Calculations on the gas-phase reaction ZrI(NMe2)3 → ZrI(NMe2)2 + NMe2 with a collision-limit estimate on ωB97M(2)//PBE0-D3(BJ) (remark: not checked against measurements) yield a log10 of the upper-bound first-order rate constant (s⁻¹) in the high-pressure limit at 200 °C of -22.6, a log10 of the upper-bound first-order rate constant (s⁻¹) in the high-pressure limit at 300 °C of -15.1 and a log10 of the upper-bound first-order rate constant (s⁻¹) in the high-pressure limit at 400 °C of -9.9.

With a collision-limit estimate on PBE0-D3(BJ), we obtain for the gas-phase reaction SnH3(OMe) → SnH3 + OMe (remark: not checked against measurements) a log10 of the upper-bound first-order rate constant (s⁻¹) in the high-pressure limit at 200 °C of -15.3, a log10 of the upper-bound first-order rate constant (s⁻¹) in the high-pressure limit at 300 °C of -9.5 and a log10 of the upper-bound first-order rate constant (s⁻¹) in the high-pressure limit at 400 °C of -5.5.

With a collision-limit estimate on r2SCAN-D4//PBE0-D3(BJ), we obtain for the gas-phase reaction AlMe2(OiPr) → AlMe(OiPr) + Me (remark: not checked against measurements) a log10 of the upper-bound first-order rate constant (s⁻¹) in the high-pressure limit at 200 °C of -17.2, a log10 of the upper-bound first-order rate constant (s⁻¹) in the high-pressure limit at 300 °C of -11.0 and a log10 of the upper-bound first-order rate constant (s⁻¹) in the high-pressure limit at 400 °C of -6.7.

Calculations on the gas-phase reaction Ti(tBu)Cl3 → TiCl3 + tBu with a collision-limit estimate on ωB97M-V//PBE0-D3(BJ) (remark: not checked against measurements; unsure, as CCSD(T) disagrees) yield a log10 of the upper-bound first-order rate constant (s⁻¹) in the high-pressure limit at 200 °C of 0.1, a log10 of the upper-bound first-order rate constant (s⁻¹) in the high-pressure limit at 300 °C of 3.5 and a log10 of the upper-bound first-order rate constant (s⁻¹) in the high-pressure limit at 400 °C of 5.9.

With a collision-limit estimate on r2SCAN-D4//PBE0-D3(BJ), we obtain for the gas-phase reaction Hf(NMe2)3(NiPr2) → Hf(NMe2)3 + NiPr2 (remark: not checked against measurements) a log10 of the upper-bound first-order rate constant (s⁻¹) in the high-pressure limit at 200 °C of -19.4, a log10 of the upper-bound first-order rate constant (s⁻¹) in the high-pressure limit at 300 °C of -12.4 and a log10 of the upper-bound first-order rate constant (s⁻¹) in the high-pressure limit at 400 °C of -7.6.

With a collision-limit estimate on ωB97M(2)//PBE0-D3(BJ), we obtain for the gas-phase reaction GeCl(NH2)3 → GeCl(NH2)2 + NH2 (remark: not checked against measurements) a log10 of the upper-bound first-order rate constant (s⁻¹) in the high-pressure limit at 200 °C of -21.9, a log10 of the upper-bound first-order rate constant (s⁻¹) in the high-pressure limit at 300 °C of -14.8 and a log10 of the upper-bound first-order rate constant (s⁻¹) in the high-pressure limit at 400 °C of -9.8.

With a collision-limit estimate on PBE0-D3(BJ), we obtain for the gas-phase reaction SnMe3(OPh) → SnMe3 + OPh (remark: not checked against measurements) a log10 of the upper-bound first-order rate constant (s⁻¹) in the high-pressure limit at 200 °C of -11.8, a log10 of the upper-bound first-order rate constant (s⁻¹) in the high-pressure limit at 300 °C of -6.4 and a log10 of the upper-bound first-order rate constant (s⁻¹) in the high-pressure limit at 400 °C of -2.7.

Calculations on the gas-phase reaction Cu(Me-amd)2 → Cu(Me-amd) + Me-amd (Me-amd: N,N'-dimethylacetamidinato) with a collision-limit estimate on ωB97M-V//PBE0-D3(BJ) (remark: not checked against measurements) yield a log10 of the upper-bound first-order rate constant (s⁻¹) in the high-pressure limit at 200 °C of -10.4, a log10 of the upper-bound first-order rate constant (s⁻¹) in the high-pressure limit at 300 °C of -5.1 and a log10 of the upper-bound first-order rate constant (s⁻¹) in the high-pressure limit at 400 °C of -1.4.